{"compound": "CuCdHgGaSe4", "space_group": "C2", "method": "vdW-DF-C09", "remark": "doubtful: it includes the strain energy of another functional's geometry", "mixing enthalpy with respect to I-42m CuHg2GaSe4 and I-42m CuCd2GaSe4 [meV per atom]": 0.268}